First-principles data

crystal & symmetry & method & result \\
\hline
Ni8Si2As & Immm & r2SCAN & mean atoms-in-molecules (AIM) charge on Ni -0.10 e; mean atoms-in-molecules (AIM) charge on Si 0.50 e; mean atoms-in-molecules (AIM) charge on As -0.21 e \\
NaLa2IrO6 & P21/c & r2SCAN & mean atoms-in-molecules (AIM) charge on Na 0.86 e; mean atoms-in-molecules (AIM) charge on La 2.17 e; mean atoms-in-molecules (AIM) charge on Ir 1.99 e; mean atoms-in-molecules (AIM) charge on O -1.20 e \\
HfMo3 & Immm & r2SCAN & mean atoms-in-molecules (AIM) charge on Hf 1.16 e; mean atoms-in-molecules (AIM) charge on Mo -0.39 e \\
Co2PS3 & P21 & r2SCAN & mean atoms-in-molecules (AIM) charge on Co 0.61 e; mean atoms-in-molecules (AIM) charge on P 0.13 e; mean atoms-in-molecules (AIM) charge on S -0.45 e \\
Ge$_3$As$_2$Te$_6$ & R$\bar{3}$m & r²SCAN+rVV10 & mean atoms-in-molecules (AIM) charge on Ge 0.42 e; mean atoms-in-molecules (AIM) charge on As 0.19 e; mean atoms-in-molecules (AIM) charge on Te -0.27 e \\
K3Sr2TaO6 & C2/m & r2SCAN & mean atoms-in-molecules (AIM) charge on K 0.81 e; mean atoms-in-molecules (AIM) charge on Sr 1.56 e; mean atoms-in-molecules (AIM) charge on Ta 2.94 e; mean atoms-in-molecules (AIM) charge on O -1.42 e \\
CaLaPt2In4 & Amm2 & r2SCAN & mean atoms-in-molecules (AIM) charge on Ca 1.40 e; mean atoms-in-molecules (AIM) charge on La 1.49 e; mean atoms-in-molecules (AIM) charge on Pt -1.58 e; mean atoms-in-molecules (AIM) charge on In 0.07 e \\
Cs$_2$U$_2$PuTe$_6$ (cesium uranium plutonium telluride) & C2/m & r²SCAN+rVV10 & mean atoms-in-molecules (AIM) charge on Cs 0.79 e; mean atoms-in-molecules (AIM) charge on U 1.77 e; mean atoms-in-molecules (AIM) charge on Pu 1.61 e; mean atoms-in-molecules (AIM) charge on Te -1.12 e \\
Y$_3$CS$_2$ & C2/m & r2SCAN & mean atoms-in-molecules (AIM) charge on Y 1.82 e; mean atoms-in-molecules (AIM) charge on C -2.35 e; mean atoms-in-molecules (AIM) charge on S -1.55 e \\
La-Ir-Sn compound La$_5$Ir$_2$Sn & I4/mcm & r2SCAN & mean atoms-in-molecules (AIM) charge on La 1.19 e; mean atoms-in-molecules (AIM) charge on Ir -2.02 e; mean atoms-in-molecules (AIM) charge on Sn -1.92 e \\
Rb4GaBr5 & I4 & r²SCAN+rVV10 & mean atoms-in-molecules (AIM) charge on Rb 0.84 e; mean atoms-in-molecules (AIM) charge on Ga 0.64 e; mean atoms-in-molecules (AIM) charge on Br -0.80 e \\
Y$_2$Pd$_3$PtSi$_4$ (yttrium palladium platinum silicide) & P$\bar{4}$m2 & r2SCAN & mean atoms-in-molecules (AIM) charge on Y 1.78 e; mean atoms-in-molecules (AIM) charge on Pd -1.24 e; mean atoms-in-molecules (AIM) charge on Pt -1.49 e; mean atoms-in-molecules (AIM) charge on Si 0.41 e \\
Y-Pt-In compound YPtIn$_2$ & Cmcm & r2SCAN & mean atoms-in-molecules (AIM) charge on Y 1.70 e; mean atoms-in-molecules (AIM) charge on Pt -1.73 e; mean atoms-in-molecules (AIM) charge on In 0.02 e \\
K2TlNpS4 & P2/m & r²SCAN+rVV10 & mean atoms-in-molecules (AIM) charge on K 0.81 e; mean atoms-in-molecules (AIM) charge on Tl 0.63 e; mean atoms-in-molecules (AIM) charge on Np 2.02 e; mean atoms-in-molecules (AIM) charge on S -1.07 e \\
Zr2TaRu & Imm2 & r2SCAN & mean atoms-in-molecules (AIM) charge on Zr 1.06 e; mean atoms-in-molecules (AIM) charge on Ta -0.33 e; mean atoms-in-molecules (AIM) charge on Ru -1.79 e \\
Sc-Ni-Ga compound Sc$_6$Ni$_5$Ga & Cmmm & r2SCAN & mean atoms-in-molecules (AIM) charge on Sc 1.48 e; mean atoms-in-molecules (AIM) charge on Ni -1.51 e; mean atoms-in-molecules (AIM) charge on Ga -1.33 e \\
K$_3$Os(SO$_2$)(CN)$_4$·H$_2$O & P$\bar{1}$ & r²SCAN+rVV10 & mean atoms-in-molecules (AIM) charge on S 1.86 e \\
Hf$_6$FeTe$_2$ (hafnium iron telluride) & P$\bar{6}$2m & r2SCAN & mean atoms-in-molecules (AIM) charge on Hf 0.89 e; mean atoms-in-molecules (AIM) charge on Fe -1.97 e; mean atoms-in-molecules (AIM) charge on Te -1.69 e \\
La2SnTe & C2/c & r²SCAN+rVV10 & mean atoms-in-molecules (AIM) charge on La 1.53 e; mean atoms-in-molecules (AIM) charge on Sn -1.72 e; mean atoms-in-molecules (AIM) charge on Te -1.34 e \\
Nb$_3$AsN & Cmcm & r2SCAN & mean atoms-in-molecules (AIM) charge on Nb 1.08 e; mean atoms-in-molecules (AIM) charge on As -1.47 e; mean atoms-in-molecules (AIM) charge on N -1.77 e \\
Ta-Pd-Al compound Ta$_2$Pd$_8$Al & Immm & r2SCAN & mean atoms-in-molecules (AIM) charge on Ta 1.60 e; mean atoms-in-molecules (AIM) charge on Pd -0.65 e; mean atoms-in-molecules (AIM) charge on Al 1.97 e \\
C$_2$H$_6$AlBr$_3$Te & Pbcm & r²SCAN+rVV10 & mean atoms-in-molecules (AIM) charge on Al 2.28 e; mean atoms-in-molecules (AIM) charge on C -0.37 e; mean atoms-in-molecules (AIM) charge on H 0.08 e; mean atoms-in-molecules (AIM) charge on Te 0.34 e; mean atoms-in-molecules (AIM) charge on Br -0.79 e \\
KNaFe$_2$I$_8$ (potassium sodium iron iodide) & C2/m & r²SCAN+U+rVV10 & mean atoms-in-molecules (AIM) charge on K 0.85 e; mean atoms-in-molecules (AIM) charge on Na 0.86 e; mean atoms-in-molecules (AIM) charge on Fe 1.16 e; mean atoms-in-molecules (AIM) charge on I -0.51 e \\
AgCuCl$_4$ (silver copper chloride) & C2/c & r²SCAN+U+rVV10 & mean atoms-in-molecules (AIM) charge on Ag 0.82 e; mean atoms-in-molecules (AIM) charge on Cu 1.01 e; mean atoms-in-molecules (AIM) charge on Cl -0.46 e \\
Hf-Zr-Ni compound HfZrNi$_2$ & Amm2 & r2SCAN & mean atoms-in-molecules (AIM) charge on Hf 1.46 e; mean atoms-in-molecules (AIM) charge on Zr 1.47 e; mean atoms-in-molecules (AIM) charge on Ni -1.47 e \\
RbPb$_2$Co$_2$F$_{11}$ (rubidium lead cobalt fluoride) & Imm2 & r²SCAN+U & mean atoms-in-molecules (AIM) charge on Rb 0.94 e; mean atoms-in-molecules (AIM) charge on Pb 1.64 e; mean atoms-in-molecules (AIM) charge on Co 1.97 e; mean atoms-in-molecules (AIM) charge on F -0.74 e \\
LiSrTa$_2$O$_6$(OH) & Ama2 & r2SCAN & mean atoms-in-molecules (AIM) charge on Li 0.91 e; mean atoms-in-molecules (AIM) charge on Sr 1.64 e; mean atoms-in-molecules (AIM) charge on Ta 3.02 e; mean atoms-in-molecules (AIM) charge on O -1.32 e; mean atoms-in-molecules (AIM) charge on H 0.62 e \\
CuCrTeO$_6$ & P4$_2$nm & r²SCAN+U & mean atoms-in-molecules (AIM) charge on Cu 1.49 e; mean atoms-in-molecules (AIM) charge on Cr 2.00 e; mean atoms-in-molecules (AIM) charge on Te 3.46 e; mean atoms-in-molecules (AIM) charge on O -1.16 e \\
Pd8InBi2 & Immm & r2SCAN & mean atoms-in-molecules (AIM) charge on Pd -0.25 e; mean atoms-in-molecules (AIM) charge on In 0.83 e; mean atoms-in-molecules (AIM) charge on Bi 0.59 e \\
Y2Sc2O & P4/mmm & r2SCAN & mean atoms-in-molecules (AIM) charge on Y 0.86 e; mean atoms-in-molecules (AIM) charge on Sc -0.08 e; mean atoms-in-molecules (AIM) charge on O -1.56 e \\
Sr-Cu-Bi compound SrCuBi$_2$ & P4/nmm & r²SCAN+rVV10 & mean atoms-in-molecules (AIM) charge on Sr 1.36 e; mean atoms-in-molecules (AIM) charge on Cu -0.15 e; mean atoms-in-molecules (AIM) charge on Bi -0.60 e \\
Cu2AuIn4 & R-3m & r2SCAN & mean atoms-in-molecules (AIM) charge on Cu -0.35 e; mean atoms-in-molecules (AIM) charge on Au -0.84 e; mean atoms-in-molecules (AIM) charge on In 0.39 e \\